DFT results

[RPBE on r²SCAN geometries] fluorinated m-HfO2(-111) (18.3 F/nm²), one impact of a neutral 25 eV He atom, incident along the normal, aimed at a point 0.1 Å from the highest Hf atom, on a line that passes 0.54 Å from F 1.8 Å above the top and 0.10 Å from Hf at the top, slab at 0 K, at the moment of the greatest force on the projectile (remark: not checked against measurements; one trajectory, not a mean): potential energy relative to the slab at rest and the projectile at infinity = 14.36 eV